Formula	Case	Theory	Remark	Result
non-crystalline Ga-Zn oxide of metal composition Ga:Zn = 1:1	Zn atom (bonded to 4 O; 3.63 Å from the defect) at interstitial H (charge -1; as H on metal; nearest metals Zn at 1.7 Å, Ga at 1.8 Å, Zn at 3.1 Å, Zn at 3.2 Å and Ga at 3.2 Å)	DFT (r2SCAN)	such values missed their lab check; a learned potential made the glass; usually not the lowest form at this charge; the sign means little, as η is near 1	quadrupole coupling C_Q of ⁶⁷Zn -29.8 MHz; field-gradient asymmetry η 0.99
amorphous Ga-Zn oxide (Ga:Zn = 1:5)	Zn atom (bonded to 4 O; 3.95 Å from the defect) at interstitial H (charge -1; as a hydroxyl; nearest metals Zn at 2.5 Å, Zn at 2.6 Å, Zn at 2.7 Å, Zn at 2.8 Å and Zn at 2.9 Å)	DFT (r2SCAN)	such values missed their lab check; a learned potential made the glass; metals trap two of the electrons, and in HSE06 such forms are almost never as stable as charge +1; includes a lasting rearrangement of the glass	quadrupole coupling C_Q of ⁶⁷Zn 13.7 MHz; field-gradient asymmetry η 0.20
non-crystalline Ga-Zn oxide of metal composition Ga:Zn = 1:2	Zn atom (bonded to 4 O; 2.53 Å from the defect) at interstitial H (charge +1; as a hydroxyl; nearest metals Ga at 2.4 Å, Zn at 2.4 Å, Zn at 2.5 Å, Zn at 2.9 Å and Zn at 3.0 Å)	LAK on r2SCAN geometries	such values missed their lab check; a learned potential made the glass; includes a lasting rearrangement of the glass	quadrupole coupling C_Q of ⁶⁷Zn 23.5 MHz
non-crystalline In-Zn oxide of metal composition In:Zn = 1:5	Zn atom (bonded to 4 O; 3.19 Å from the defect) at an O vacancy holding one H (charge +1; as H on metal; the missing O was bonded to 1 In and 3 Zn; nearest metals Zn at 2.0 Å, Zn at 2.2 Å, In at 2.6 Å, Zn at 2.7 Å and Zn at 3.2 Å)	DFT (r2SCAN)	such values missed their lab check; a learned potential made the glass	quadrupole coupling C_Q of ⁶⁷Zn 33.9 MHz; field-gradient asymmetry η 0.37
amorphous mixed oxide of indium, gallium and zinc in the atomic proportions 1:3:6	Zn atom (bonded to 4 O and 1 H; to 4 O without the defect; 2.22 Å from the defect) at an O vacancy with one H 4.0 Å away (charge -1; as H on metal; the missing O was bonded to 2 Ga and 2 Zn; the metals nearest to the vacant site are Ga at 1.3 Å, Zn at 1.8 Å, Zn at 2.0 Å, Zn at 3.1 Å and Ga at 3.6 Å)	DFT (r2SCAN)	such values missed their lab check; a learned potential made the glass; metals trap two of the electrons, and in HSE06 such forms are almost never as stable as charge +1; includes a lasting rearrangement of the glass	quadrupole coupling C_Q of ⁶⁷Zn 21.6 MHz; field-gradient asymmetry η 0.72
amorphous mixed oxide of indium, gallium and zinc in the atomic proportions 1:2:1	Zn atom (bonded to 4 O at 1.89 to 2.00 Å), pristine, quenched model 7	LAK on r2SCAN geometries	such values missed their lab check; a learned potential made the glass	quadrupole coupling C_Q of ⁶⁷Zn 39.1 MHz
amorphous In-Ga-Zn oxide (In:Ga:Zn = 1:1:4)	Zn atom (bonded to 4 O; 3.48 Å from the defect) at interstitial H (charge -1; as H on metal; nearest metals Zn at 1.8 Å, Ga at 1.8 Å, Zn at 2.2 Å, Zn at 2.5 Å and Zn at 2.7 Å)	LAK on r2SCAN geometries	such values missed their lab check; a learned potential made the glass; usually not the lowest form at this charge; the sign means little, as η is near 1	quadrupole coupling C_Q of ⁶⁷Zn -13.1 MHz
non-crystalline In-Zn oxide of metal composition In:Zn = 1:3	Zn atom (bonded to 4 O; 2.80 Å from the defect) at an O vacancy holding one H (charge -1; as H on metal; the missing O was bonded to 1 In and 3 Zn; nearest metals Zn at 1.3 Å, In at 2.0 Å, Zn at 2.1 Å, Zn at 2.3 Å and Zn at 3.1 Å)	DFT (r2SCAN)	such values missed their lab check; a learned potential made the glass; it may ionize in a larger cell; metals trap two of the electrons, and in HSE06 such forms are almost never as stable as charge +1	quadrupole coupling C_Q of ⁶⁷Zn 30.6 MHz; field-gradient asymmetry η 0.24